First-principles data

amorphous InGaZnO4 (a-InGaZnO4), O atom (bonded to 2 In, 1 Ga and 1 Zn at 1.96 to 2.40 Å), undefected host, quenched structure no. 6; r²SCAN with semicore states (remark: such values missed their lab check; a learned potential made the glass); ¹⁷O NMR quadrupolar coupling parameter C_Q: 2.86 MHz